ZnBeSe2 (Pmc21), carriers: holes; a thermal average over PBEsol's bands (fitted to HSE06's, with spin-orbit coupling); valence-band conductivity effective mass based on HSE06 bands: 0.577 m₀